DFT-r2SCAN predicts that the (1 0 0) GaCuAu4 surface in Cmmm (8.3 Å thick) has a mean nearest-neighbor separation of 2.597 angstrom, a slab thickness between the outermost nuclei of 6.660 angstrom and a minimum nearest-neighbour distance of 2.584 angstrom.
DFT-r2SCAN gives the (010) surface of La8AgCu2 in C2/m (7.7 Å film) a mean nearest-neighbor separation of 2.939 angstrom, a slab thickness between the outermost nuclei of 5.997 angstrom and a minimum nearest-neighbour distance of 2.797 angstrom.
DFT-r2SCAN predicts that the (10-10) surface of Ru5Ir in P-62m (12.1 Å film) has a mean nearest-neighbor separation of 2.606 angstrom, a slab thickness between the outermost nuclei of 10.63 angstrom and a minimum nearest-neighbour distance of 2.582 angstrom.
DFT-HSE06 predicts that the (1 0 0) AlIn4PSb4 surface in Imm2 (4.4 Å thick) has a mean nearest-neighbor separation of 2.610 angstrom, a slab thickness between the outermost nuclei of 3.039 angstrom and a minimum nearest-neighbour distance of 2.290 angstrom.
DFT-r2SCAN predicts that the (11-20) SnAu2Ba surface in R-3m (11.9 Å thick) has a mean nearest-neighbor separation of 2.961 angstrom, a slab thickness between the outermost nuclei of 9.671 angstrom and a minimum nearest-neighbour distance of 2.803 angstrom.
DFT-r2SCAN predicts that the (10-10) Sn3Cu2Au surface in P-3m1 (10.9 Å thick) has a mean nearest-neighbor separation of 2.613 angstrom, a slab thickness between the outermost nuclei of 9.469 angstrom and a minimum nearest-neighbour distance of 2.471 angstrom.
DFT-r2SCAN gives the (10-11) Al3Ag2 surface in R-3m (10.2 Å thick) a mean nearest-neighbor separation of 2.698 angstrom, a slab thickness between the outermost nuclei of 9.293 angstrom and a minimum nearest-neighbour distance of 2.650 angstrom.
DFT-r2SCAN predicts that the (11-20) InCu2IrSc4 surface in R-3m (4.6 Å thick) has a mean nearest-neighbor separation of 2.666 angstrom, a slab thickness between the outermost nuclei of 2.787 angstrom and a minimum nearest-neighbour distance of 2.589 angstrom.
DFT-r2SCAN predicts that the (10-11) surface of CaY3 in P63/mmc (8.5 Å film) has a mean nearest-neighbor separation of 3.486 angstrom, a slab thickness between the outermost nuclei of 7.356 angstrom and a minimum nearest-neighbour distance of 3.432 angstrom.
DFT-r2SCAN gives the (010) surface of Sc2CuGe2 in C2/m (4.0 Å film) a mean nearest-neighbor separation of 2.563 angstrom, a slab thickness between the outermost nuclei of 2.726 angstrom and a minimum nearest-neighbour distance of 2.426 angstrom.
DFT-PBEsol predicts that a (110) film of BaPdTe (about 11 Å thick (on the ordered crystal's own axes), with Sr for the outermost Ba) has a mean nearest-neighbor separation of 2.824 angstrom, a thickness t measured between outermost atomic centres of 10.12 angstrom and a nearest-neighbour separation between a substitutional atom and the host film of 3.191 angstrom.
DFT-r2SCAN predicts that the (11-20) surface of BaPdNiGa in R3m (4.3 Å film) has a mean nearest-neighbor separation of 2.555 angstrom, a slab thickness between the outermost nuclei of 2.613 angstrom and a minimum nearest-neighbour distance of 2.369 angstrom.
DFT-HSE06 gives the (1 0 0) Zn3STe2 surface in Imm2 (12.4 Å thick) a mean nearest-neighbor separation of 2.425 angstrom, a slab thickness between the outermost nuclei of 11.02 angstrom and a minimum nearest-neighbour distance of 2.272 angstrom.
DFT-r2SCAN gives the (1 0 1) FeHf4Si surface in P4/mcc (6.1 Å thick) a mean nearest-neighbor separation of 2.577 angstrom, a slab thickness between the outermost nuclei of 4.700 angstrom and a minimum nearest-neighbour distance of 2.486 angstrom.
DFT-PBEsol gives the (010) surface of MnFe2Co8Ni in Cmm2 (5.2 Å film) a mean nearest-neighbor separation of 2.432 angstrom, a slab thickness between the outermost nuclei of 3.781 angstrom and a minimum nearest-neighbour distance of 2.411 angstrom.
DFT-PBEsol predicts that the (10-10) surface of UCoSn in P-62m (6.0 Å film) (remark: doubtful) has a mean nearest-neighbor separation of 2.505 angstrom and a minimum nearest-neighbour distance of 2.219 angstrom.